α-quartz SiO$_{2}$ (space group P3$_{2}$21), complex of a sulfur substitutional on oxygen and interstitial oxygen, spin-1/2 center with charge +1 and roughly C1 symmetry by hybrid DFT (HSE06) => total spin population on the O atoms 0.31 electrons, total spin population on the S atoms 0.68 electrons, total spin population on the Si atoms 0.01 electrons